gaseous WH2F2, name: difluorodihydridotungsten
functional: binary-encounter-Bethe (BEB) theory on Hartree-Fock orbitals with an ωB97M-V threshold
remark: not checked against measurements; Hartree-Fock's electronic state may differ from DFT's; a ground state's spin is unsure
total electron-impact ionization cross section at 70 eV: 6.86 Å²
total electron-impact ionization cross section at 100 eV: 7.02 Å²
total electron-impact ionization cross section at 200 eV: 6.06 Å²
total electron-impact ionization cross section at 500 eV: 3.83 Å²
total electron-impact ionization cross section at 1000 eV: 2.40 Å²

gas-phase dissociative electron attachment e⁻ + AlH2(NMe2) → AlH(NMe2)⁻ + H
functional: PBE0-D3(BJ)//ωB97X-D3(BJ)
remark: not checked against measurements
reaction threshold energy from thermochemistry at 0 K: 2.45 eV

gas-phase reaction Al(C2H5)2(MeCp) → Al(C2H5)(MeCp)(CH2) + CH3
functional: rev-vdW-DF2//PBE0-D3(BJ)
remark: not checked against measurements
ΔH_rxn at 298 K: 341.7 kJ mol⁻¹

YAu2Si2 (I4/mmm)
functional: r²SCAN
a-axis lattice constant: 4.2504 Å
cell length c: 10.1706 Å
expt.: a = 4.23, c = 10.18 Å (ThCr2Si2 type, X-ray powder diffraction)